Calculated properties

Compound & System & Functional & Remark & Result \\
\hline
(0001)-oriented beta-Si3N4 with surface concentrations of 6.0 NH2/nm2 and 6.0 NH/nm2 & reaction N-ZrCl2(NH2)* + NH3 → N-ZrCl(NH2)2* + HCl (co-reactant's ligand exchange; following N-H* + ZrCl4 → N-ZrCl3* + HCl and then N-ZrCl3* + NH3 → N-ZrCl2(NH2)* + HCl; the grafted Zr is bonded to one N and three NH2 of the surface), 1.50 nm² cell & transition-state theory on rev-vdW-DF2//r2SCAN+rVV10 & r2SCAN+rVV10 missed its lab check on barriers; the products lie above the transition state & log10 of the reaction rate per free site (s⁻¹) from the gas phase at 1 Torr and 100 °C -5.0; log10 of the reaction rate per free site (s⁻¹) from the gas phase at 1 Torr and 200 °C -3.6; log10 of the reaction rate per free site (s⁻¹) from the gas phase at 1 Torr and 300 °C -2.6; log10 of the reaction rate per free site (s⁻¹) from the gas phase at 1 Torr and 400 °C -2.0; common logarithm of the rate coefficient in s⁻¹ for reaction from the adsorbed state at T = 100 °C -1.1; common logarithm of the rate coefficient in s⁻¹ for reaction from the adsorbed state at T = 200 °C 1.4 \\
slab of Si(110) whose top-layer atoms are each capped with one H & etch step (*Si)(*SiH)2Si• + COF2(g) → (*Si)(*SiH)2SiF + COF(g) (the dangling bond taking F from COF2), 1.25 nm² cell & transition-state theory on r2SCAN+rVV10 & this method missed its lab check on barriers; semilocal DFT tends to lower or remove radicals' barriers & log10 of the reaction rate per free site in s⁻¹ from the gas phase at 1 Torr and 25 °C -12.8; log10 of the reaction rate per free site in s⁻¹ from the gas phase at 1 Torr and 250 °C -6.1; log10 of the reaction rate per free site in s⁻¹ from the gas phase at 1 Torr and 600 °C -2.3; common logarithm of the rate coefficient in s⁻¹ for crossing the barrier from the adsorbed state at 25 °C -5.2; common logarithm of the rate coefficient in s⁻¹ for crossing the barrier from the adsorbed state at 250 °C 2.5 \\
H-terminated Ge(001)-(2×1) & reaction SiH2Cl2(g) + H* → SiH2Cl* + HCl(g) (exchange with a surface group; the molecule's Si atom gives one of its own H atoms to the leaving group, and takes the surface's) at a surface Sn atom next to Ge, 2.56 nm² cell & transition-state theory on HSE06-D3(BJ)//r2SCAN+rVV10 & not checked against measurements & log10 of the reaction rate per free site in s⁻¹ from the gas at 1 Torr and 300 °C -8.1; log10 of the reaction rate per free site in s⁻¹ from the gas at 1 Torr and 400 °C -6.4; log10 of the reaction rate per free site in s⁻¹ from the gas at 1 Torr and 500 °C -5.2; log10 of the rate coefficient in s⁻¹ for crossing the barrier out of the adsorbed state at 300 °C -0.2; log10 of the rate coefficient in s⁻¹ for crossing the barrier out of the adsorbed state at 400 °C 1.8; log10 of the rate coefficient in s⁻¹ for crossing the barrier out of the adsorbed state at 500 °C 3.3 \\
α-cristobalite SiO2(101) slab with 4.9 single Si–OH groups per square nanometer of surface & reaction O-Al(OMe)2* + H2O → O-Al(OH)(OMe)* + MeOH (co-reactant's ligand exchange; following O-H* + Al(OMe)3 → O-Al(OMe)2* + MeOH; the grafted Al is bonded to one O and one OH of the surface), 1.63 nm² cell & transition-state theory on HSE06-D3(BJ)//r2SCAN+rVV10 with a CCSD(T) cluster correction & r2SCAN+rVV10 missed its lab check on barriers; the products lie above the transition state & log10 of the reaction rate per free site (s⁻¹) from the gas phase at 1 Torr and 400 °C 4.8; common logarithm of the rate coefficient in s⁻¹ for reaction from the adsorbed state at T = 100 °C 7.3; common logarithm of the rate coefficient in s⁻¹ for reaction from the adsorbed state at T = 200 °C 8.2; common logarithm of the rate coefficient in s⁻¹ for reaction from the adsorbed state at T = 300 °C 8.8; common logarithm of the rate coefficient in s⁻¹ for reaction from the adsorbed state at T = 400 °C 9.3 \\